Q: What does HSE06 on r2SCAN geometries give for a Ga atom (bonded to 4 O; 3.68 Å from the defect) at an O vacancy holding one H (charge -1; as H on metal; the missing O was bonded to 1 In, 1 Ga and 1 Zn; nearest metals Zn at 1.7 Å, Ga at 1.9 Å, In at 2.6 Å, Ga at 3.0 Å and Ga at 3.4 Å) in amorphous oxide with a metal composition of In:Ga:Zn = 1:2:1 (remark: such values missed their lab check; a learned potential made the glass; it may ionize in a larger cell; metals trap two of the electrons, and in HSE06 such forms are almost never as stable as charge +1)?
A: The gallium-71 quadrupolar coupling C_Q is 16.5 MHz.

Q: What does HSE06 on r2SCAN geometries give for a Ga atom (bonded to 4 O; 2.77 Å from the defect) at interstitial H (charge -1; as a hydroxyl; nearest metals Zn at 2.3 Å, Zn at 2.5 Å, Zn at 2.6 Å, Zn at 2.6 Å and Ga at 2.8 Å) in amorphous gallium zinc oxide with an atomic Ga:Zn ratio of 1:1 (remark: such values missed their lab check; a learned potential made the glass; metals trap two of the electrons; the sign means little, as η is near 1)?
A: The gallium-71 quadrupolar coupling C_Q is -8.9 MHz.

Q: What does r²SCAN give for a Ga atom (bonded to 6 O; to 5 O without the defect; 2.52 Å from the defect) at interstitial H (charge -1; as a hydroxyl; nearest metals Ga at 2.3 Å, Ga at 2.5 Å, Ga at 2.7 Å, Ga at 2.8 Å and Ga at 3.0 Å) in a-Ga2O3 (remark: such values missed their lab check; a learned potential made the glass; metals trap two of the electrons; includes a lasting rearrangement of the glass; the sign means little, as η is near 1)?
A: The gallium-71 quadrupolar coupling C_Q is 16.7 MHz and the quadrupolar asymmetry is 0.90.

Q: What does r²SCAN give for a Ga atom (bonded to 4 O; 1.93 Å from the defect) at an O vacancy (charge 0; the missing O was bonded to 3 Ga; nearest metals Ga at 1.5 Å, Ga at 1.7 Å, Ga at 1.9 Å, Ga at 3.6 Å and Ga at 3.6 Å) in amorphous In-Ga oxide (In:Ga = 1:5) (remark: such values missed their lab check; a learned potential made the glass)?
A: The gallium-71 quadrupolar coupling C_Q is -23.6 MHz and the quadrupolar asymmetry is 0.45.

Q: What does r²SCAN give for a Ga atom (bonded to 4 O; 3.90 Å from the defect) at an O vacancy (charge 0; the missing O was bonded to 2 Ga and 1 Zn; nearest metals Ga at 1.4 Å, Zn at 1.7 Å, Ga at 1.8 Å, Zn at 3.3 Å and Ga at 3.5 Å) in amorphous gallium zinc oxide with an atomic Ga:Zn ratio of 2:1 (remark: such values missed their lab check; a learned potential made the glass)?
A: The gallium-71 quadrupolar coupling C_Q is -17.2 MHz and the quadrupolar asymmetry is 0.46.

Task: estimate the LAK on r2SCAN geometries result for a Ga atom (bonded to 4 O; 3.96 Å from the defect) at an O vacancy (charge 0; the missing O was bonded to 1 In and 2 Ga; nearest metals In at 1.5 Å, Ga at 1.8 Å, Ga at 2.5 Å, Ga at 3.0 Å and Ga at 3.6 Å) in amorphous indium gallium oxide with an atomic In:Ga ratio of 1:1 (remark: such values missed their lab check; a learned potential made the glass).
Answer: gallium-71 quadrupolar coupling C_Q -9.4 MHz

Q: What does LAK on r2SCAN geometries give for a Ga atom (bonded to 4 O; 2.43 Å from the defect) at interstitial H (charge -1; as a hydroxyl; nearest metals Ga at 2.4 Å, Zn at 2.6 Å, Zn at 2.7 Å, Zn at 2.8 Å and Zn at 2.8 Å) in amorphous gallium zinc oxide with an atomic Ga:Zn ratio of 1:5 (remark: such values missed their lab check; a learned potential made the glass; metals trap two of the electrons, and in HSE06 such forms are almost never as stable as charge +1; includes a lasting rearrangement of the glass)?
A: The gallium-71 quadrupolar coupling C_Q is -21.7 MHz.

Task: estimate the r²SCAN result for a Ga atom (bonded to 4 O; 2.89 Å from the defect) at an O vacancy (charge 0; the missing O was bonded to 2 Ga and 1 Zn; nearest metals Ga at 1.6 Å, Ga at 1.6 Å, Zn at 2.3 Å, Ga at 2.9 Å and Ga at 3.2 Å) in amorphous gallium zinc oxide with an atomic Ga:Zn ratio of 5:1 (remark: such values missed their lab check; a learned potential made the glass).
Answer: gallium-71 quadrupolar coupling C_Q 17.0 MHz and quadrupolar asymmetry 0.46

Q: What does LAK on r2SCAN geometries give for a Ga atom (neighbours O at 1.84, 1.86 and 1.89 Å; H at 1.52 Å; nearest metal In at 3.05 Å; 1.52 Å from the defect) at an O vacancy with one H 2.2 Å away (charge -1; as H on metal; the missing O was bonded to 2 In and 2 Ga; the metals nearest to the vacant site are In at 1.5 Å, Zn at 1.7 Å, In at 2.3 Å, Ga at 2.8 Å and Ga at 3.7 Å) in amorphous oxide with a metal composition of In:Ga:Zn = 4:2:3 (remark: such values missed their lab check; a learned potential made the glass; metals trap two of the electrons, and in HSE06 such forms are almost never as stable as charge +1)?
A: The gallium-71 quadrupolar coupling C_Q is -25.9 MHz and the quadrupolar asymmetry is 0.37.

Q: What does LAK on r2SCAN geometries give for a Ga atom (bonded to 4 O; 3.90 Å from the defect) at an O vacancy holding two H (charge +2; as one H on metal and a hydroxyl; the missing O was bonded to 1 Ga and 3 Zn; nearest metals Zn at 1.8 Å, Zn at 1.9 Å, Ga at 2.2 Å, Zn at 2.9 Å and Ga at 3.3 Å) in amorphous oxide with a metal composition of In:Ga:Zn = 1:3:2 (remark: such values missed their lab check; a learned potential made the glass)?
A: The gallium-71 quadrupolar coupling C_Q is 12.7 MHz.

Task: estimate the HSE06 on r2SCAN geometries result for a Ga atom (neighbours O at 1.89, 1.92, 1.97 and 2.13 Å; H at 1.68 Å; nearest metal Ga at 3.02 Å; 1.68 Å from the defect) at an O vacancy with one H 3.6 Å away (charge -1; as H on metal; the missing O was bonded to 1 In and 2 Ga; the metals nearest to the vacant site are In at 1.5 Å, Ga at 1.7 Å, In at 2.5 Å, Ga at 3.0 Å and Ga at 3.3 Å) in amorphous indium gallium oxide with an atomic In:Ga ratio of 1:2 (remark: such values missed their lab check; a learned potential made the glass; metals trap two of the electrons, and in HSE06 such forms are almost never as stable as charge +1).
Answer: gallium-71 quadrupolar coupling C_Q -18.4 MHz and quadrupolar asymmetry 0.78

Q: What does HSE06 on r2SCAN geometries give for a Ga atom (neighbours O at 1.87, 1.89 and 1.91 Å; H at 1.52 Å; nearest metal Zn at 2.87 Å; 1.52 Å from the defect) at interstitial H (charge -1; as H on metal; nearest metals Ga at 1.5 Å, Ga at 2.6 Å, Zn at 2.9 Å, Zn at 3.0 Å and Ga at 3.1 Å) in amorphous gallium zinc oxide with an atomic Ga:Zn ratio of 1:2 (remark: such values missed their lab check; a learned potential made the glass; usually not the lowest form at this charge; includes a lasting rearrangement of the glass)?
A: The gallium-71 quadrupolar coupling C_Q is -31.4 MHz and the quadrupolar asymmetry is 0.66.

Q: What does LAK on r2SCAN geometries give for a Ga atom (bonded to 4 O at 1.82 to 1.86 Å) (the higher in coupling of 2 such) in amorphous oxide with a metal composition of In:Ga:Zn = 2:1:2 (pristine structure from quench run 5) (remark: such values missed their lab check; a learned potential made the glass)?
A: The gallium-71 quadrupolar coupling C_Q is 13.5 MHz.

Task: estimate the LAK on r2SCAN geometries result for a Ga atom (bonded to 4 O at 1.82 to 1.86 Å) (the highest in coupling of 3 such) in amorphous oxide with a metal composition of In:Ga:Zn = 1:4:1 (pristine structure from quench run 5) (remark: such values missed their lab check; a learned potential made the glass).
Answer: gallium-71 quadrupolar coupling C_Q 14.7 MHz

Q: What does HSE06 on r2SCAN geometries give for a Ga atom (bonded to 5 O; 3.70 Å from the defect) at interstitial H (charge -1; as a hydroxyl; nearest metals In at 2.5 Å, In at 2.5 Å, Zn at 2.5 Å, In at 2.8 Å and In at 3.0 Å) in amorphous In-Ga-Zn oxide (In:Ga:Zn = 4:1:1) (remark: such values missed their lab check; a learned potential made the glass; metals trap two of the electrons, and in HSE06 such forms are almost never as stable as charge +1; includes a lasting rearrangement of the glass; the sign means little, as η is near 1)?
A: The gallium-71 quadrupolar coupling C_Q is -17.9 MHz.

Q: What does r2SCAN with semicore states give for a Ga atom (bonded to 5 O at 1.89 to 2.10 Å) in amorphous indium gallium oxide with an atomic In:Ga ratio of 2:1 (pristine structure from quench run 3) (remark: such values missed their lab check; a learned potential made the glass)?
A: The gallium-71 quadrupolar coupling C_Q is 26.7 MHz.